Computed values

| Compound | Space group | System | Method | Result |
|---|---|---|---|---|
| CaPd$_{2}$Sn | Fm-3m | - | r²SCAN | flat-surface absorptance averaged over the solar spectrum 36 %; −Re(ε)/Im(ε) at a wavelength of 633 nm 0.05; 633 nm reflectivity 55 %; T$_{vis}$ (daylight, 10 nm thick film) 37 % |
| SnSbTe | P3m1 | wavelength: 300, thickness: 10 | GGA-PBEsol | flat-surface absorptance averaged over the solar spectrum 25 %; T$_{vis}$ (daylight, 10 nm thick film) 12 %; bandwidth of hyperbolic dispersion 0.00 eV; reflectance difference between polarizations at 300 nm 1 points |
| Ti$_{2}$VAu | P4$_{2}$/mmc | - | r²SCAN+rVV10 | flat-surface absorptance averaged over the solar spectrum 38 %; −Re(ε)/Im(ε) at a wavelength of 633 nm 0.33; 633 nm reflectivity 65 %; T$_{vis}$ (daylight, 10 nm thick film) 21 %; reflectance difference between polarizations at 633 nm 8 points; mean imaginary relative permittivity ε″ due to interband transitions in the 800–2500 nm range 50.3 |
| WCoB | Pnma | - | r²SCAN | flat-surface absorptance averaged over the solar spectrum 40 %; −Re(ε)/Im(ε) at a wavelength of 633 nm 0.00; 633 nm reflectivity 59 %; reflectance difference between polarizations at 633 nm 5 points; intermediate-to-maximum principal plasma frequency ratio 0.75 |
| TiFe | Pm-3m | - | r²SCAN | flat-surface absorptance averaged over the solar spectrum 44 %; −Re(ε)/Im(ε) at a wavelength of 633 nm 0.00; 633 nm reflectivity 59 %; T$_{vis}$ (daylight, 10 nm thick film) 10 %; reflectance difference between polarizations at 633 nm 0 points; mean imaginary relative permittivity ε″ due to interband transitions in the 800–2500 nm range 17.7 |
| trigonal BaSi2 | P-3m1 | - | r²SCAN | flat-surface absorptance averaged over the solar spectrum 58 %; −Re(ε)/Im(ε) at a wavelength of 555 nm 0.00; 555 nm reflectivity 40 %; T$_{vis}$ (daylight, 10 nm thick film) 34 %; reflectance difference between polarizations at 555 nm 3 points; intermediate-to-maximum principal plasma frequency ratio 1 |
| LuZr$_{2}$Be$_{3}$B$_{3}$ | P-6m2 | - | r²SCAN | flat-surface absorptance averaged over the solar spectrum 42 %; −Re(ε)/Im(ε) at a wavelength of 633 nm 0.40; 633 nm reflectivity 59 % |
| SrBe$_{2}$Ge$_{2}$ | P4/nmm | - | r²SCAN | flat-surface absorptance averaged over the solar spectrum 49 %; −Re(ε)/Im(ε) at a wavelength of 800 nm 0.09; 800 nm reflectivity 54 %; T$_{vis}$ (daylight, 10 nm thick film) 41 %; reflectance difference between polarizations at 800 nm 28 points |
| Ba$_{2}$BiSb$_{2}$ | Immm | - | r²SCAN+rVV10 | flat-surface absorptance averaged over the solar spectrum 54 %; −Re(ε)/Im(ε) at a wavelength of 1550 nm 0.46; 1550 nm reflectivity 47 %; T$_{vis}$ (daylight, 10 nm thick film) 36 %; reflectance difference between polarizations at 1550 nm 62 points; intermediate-to-maximum principal plasma frequency ratio 0.51 |
| YCd$_{3}$ | Pm-3m | - | r²SCAN | flat-surface absorptance averaged over the solar spectrum 31 %; −Re(ε)/Im(ε) at a wavelength of 532 nm 0.52; 532 nm reflectivity 55 %; T$_{vis}$ (daylight, 10 nm thick film) 39 %; reflectance difference between polarizations at 532 nm 0 points |
| HfTe$_{3}$ | Pmmn | - | r²SCAN | flat-surface absorptance averaged over the solar spectrum 56 %; −Re(ε)/Im(ε) at a wavelength of 633 nm 0.00; 633 nm reflectivity 43 %; T$_{vis}$ (daylight, 10 nm thick film) 52 % |
| BaPt$_{2}$Bi$_{2}$ | P2$_{1}$/m | - | r²SCAN+rVV10 | flat-surface absorptance averaged over the solar spectrum 45 %; volume-normalized absorption cross-section of a small spherical particle in water, averaged over λ = 400–700 nm 19.7 μm² per μm³ |